the reaction IrO(CH2CHCHCH2)* → Ir(CH2CHCHCH2)* + O* on Ir(211) / harmonic transition-state theory on rev-vdW-DF2 (remark: this method missed its lab check on barriers) / log₁₀ of the forward rate constant k_f (s⁻¹) at 200 °C: 7.6 / log₁₀ of the forward rate constant k_f (s⁻¹) at 300 °C: 8.6 / log₁₀ of the forward rate constant k_f (s⁻¹) at 400 °C: 9.3 / log10 of the backward rate constant in site⁻¹ s⁻¹ at 300 °C and unit coverages: 2.6
BSG (Si30B8O72, B:Si = 4:15), one N2 molecule / rev-vdW-DF2 on r2SCAN+rVV10 geometries (remark: not checked against measurements; the glass is a bond-switching model) / incorporation energy at the lowest-energy site (relative to the isolated gas species, negative if bound, median of 5 supercells): -0.29 eV
the gas-phase reaction MoCl5(AsH3) → MoCl5 + AsH3 / PBE0-D3(BJ) (remark: this method missed its lab check) / ΔrS(298 K, 1 bar): 145 J/(mol K)
bixbyite In2O3, Zn_{In}-V_{In} associate, on the In site with 6 O neighbours at a mean 2.18 Å and the In site with 6 O neighbours at a mean 2.19 Å, net spin 3 μB at charge +1 and 2 μB at charge 0 / r2SCAN (remark: the same atoms are lower as another defect; the spin is unsure; the host also self-traps holes; such barriers missed their lab check, and real ones can be far lower) / E_b,p (classical, CC diagram, q = 0 before capture): 0.01 eV / Marcus barrier for valence-band hole capture by the 0 charge state: 0.01 eV